Q: What does r2SCAN give for Cs2AlH5 [P4/mmm]?
A: The net magnetization is 0.00 μB/atom.

Task: estimate the at 0 K, r²SCAN result for CsPbClF2 [P4mm].
Answer: max. clamped EO coefficient rij 27.50 pm/V, clamped n³r along the optimal direction 171.1 pm/V and max. n³r^S/ε (ε parallel to the field) 6.84 pm/V